DFT results

| compound | case | method | remark | binding energy to the surface (negative if bound) [eV] |
|---|---|---|---|---|
| HCl adsorption on the bare alpha-quartz SiO2(0001) slab capped by siloxane bridges | coverage 0.70 per nm², intact | rev-vdW-DF2//r2SCAN+rVV10 | not checked against measurements | -0.19 |